DFT results

When K2NaZn2H5C4O14 (P21/c) is calculated with r²SCAN+rVV10, the hole mass (at 3° from the normal to the ab plane) is 6.0 m_e, the hole mass (along b) is 15 m_e and the hole mass (at 3° from a) is 18 m_e.

When ZrPbRb2Se4 (P2/m) is calculated with r²SCAN+rVV10, the hole mass (at 4° from a) is 0.23 m_e, the hole mass (along b) is 0.41 m_e and the hole mass (at 4° from the normal to the ab plane) is 2.5 m_e.

We ran r²SCAN+rVV10 on Au3Rb2CsP2 (R-3m) and found that its hole mass (in the ab plane) is 0.87 m_e and its hole mass (along c) is 0.66 m_e.

We ran r2SCAN meta-GGA on CuAg2SrF6 (P21/c) and found that its hole mass (at 17° from the normal to the ab plane) is 13 m_e, its hole mass (along b) is 16 m_e and its hole mass (at 17° from a) is 23 m_e.

When Ra2NF (R-3m) is calculated with r²SCAN+rVV10, the hole mass (in the ab plane) is 3.0 m_e and the hole mass (along c) is 12 m_e.

We ran r²SCAN+rVV10 on C18H16ClNO (P21) and found that its hole mass (along b) is 18 m_e.

We ran r²SCAN+rVV10 on Na2Mg(SO3)2·2H2O (P-1) and found that its hole mass (at 14° from [111]) is 16 m_e and its hole mass (at 18° from [1−1−1]) is 26 m_e.

When C24H18Cl2N2PdS2 (P-1) is calculated with r²SCAN+rVV10, the hole mass (at 4° from [1−10]) is 1.9 m_e, the hole mass (at 17° from [110]) is 14 m_e and the hole mass (at 11° from the normal to the ab plane) is 20 m_e.

We ran r²SCAN+rVV10 on C3H6N2O2S (P21/c) and found that its hole mass (along b) is 5.7 m_e, its hole mass (along a) is 6.9 m_e and its hole mass (normal to the ab plane) is 11 m_e.

When Sr2RbCs2Br7 (I4/mmm) is calculated with r²SCAN+rVV10, the hole mass (in the ab plane) is 4.2 m_e and the hole mass (along c) is 8.2 m_e.

We ran r²SCAN+rVV10 on ZrSeS (P63mc) and found that its hole mass (in the ab plane) is 0.33 m_e and its hole mass (along c) is 2.1 m_e.

We ran r²SCAN+rVV10 on BiFrO2 (C2/c) and found that its hole mass (at 18° from c) is 1.5 m_e, its hole mass (along b) is 5.4 m_e and its hole mass (at 18° from the normal to the bc plane) is 12 m_e.

We ran r2SCAN meta-GGA on CuAl3Se5 (P1) and found that its hole mass (at 16° from the normal to the ac plane) is 0.97 m_e, its hole mass (at 7° from a) is 2.7 m_e and its hole mass (at 16° from the normal to the ab plane) is 9.7 m_e.

We ran r2SCAN meta-GGA on GaKP4O12 (C2/m) and found that its hole mass (at 8° from c) is 4.9 m_e, its hole mass (at 8° from the normal to the bc plane) is 18 m_e and its hole mass (along b) is 32 m_e.

We ran r²SCAN+rVV10 on C12H16CoN2O6 (C2/c) and found that its hole mass (along a) is 19 m_e.

When Co3C2O10Se2 (C2/m) is calculated with r²SCAN+U, the hole mass (at 5° from the normal to the bc plane) is 4.4 m_e, the hole mass (along b) is 7.5 m_e and the hole mass (at 5° from c) is 13 m_e.

We ran r²SCAN+U on MoCdNa2F8 (C2/m) and found that its hole mass (along b) is 22 m_e.

When TiLaNaO4 (P4/nmm) is calculated with r2SCAN meta-GGA, the hole mass (in the ab plane) is 4.6 m_e.

When CdBF4I (C2/m) is calculated with r²SCAN+rVV10, the hole mass (along b) is 2.1 m_e, the hole mass (at 4° from the normal to the ab plane) is 4.6 m_e and the hole mass (at 4° from a) is 6.6 m_e.

We ran r2SCAN meta-GGA on SrPdRhO6 (P312) and found that its hole mass (in the ab plane) is 1.1 m_e.

We ran r²SCAN+rVV10 on LiGeF3 (R-3) and found that its hole mass (in the ab plane) is 1.4 m_e and its hole mass (along c) is 1.1 m_e.

When C6H10Br4FeN2 (P21/m) is calculated with r²SCAN+rVV10, the hole mass (along b) is 8.8 m_e.

We ran r²SCAN+rVV10 on PaCs3S8 (I-42m) and found that its hole mass (in the ab plane) is 1.6 m_e and its hole mass (along c) is 3.3 m_e.

We ran r2SCAN meta-GGA on ordered In1.5Ga0.5F3 (Fmmm) and found that its hole mass (along a) is 0.30 m_e and its hole mass (along b) is 0.90 m_e.